DFT results

Within RPBE on r²SCAN geometries, Au_i diffusion in hexagonal TaN (P-62m) (remark: not checked against measurements; may not be converged with the cell's size) is found to have a dissolution energy of Au at the rate-limiting saddle point (reference: bulk gold) of 12.16 eV.
Within HSE06 on r²SCAN geometries, an O atom (bonded to 1 In, 1 Ga and 1 Zn; 3.43 Å from the defect) at an O vacancy with one H 4.4 Å away (charge -1; as H on metal; the missing O was bonded to 3 In; the metals nearest to the vacant site are In at 1.5 Å, In at 2.2 Å, Ga at 2.5 Å, In at 2.7 Å and In at 3.5 Å) in amorphous In-Ga-Zn oxide (In:Ga:Zn = 3:1:2) (remark: such values missed their lab check; a learned potential made the glass; it may ionize in a larger cell; metals trap two of the electrons, and in HSE06 such forms are almost never as stable as charge +1; includes a lasting rearrangement of the glass) is found to have a ¹⁷O QCC (C_Q) of 3.21 MHz.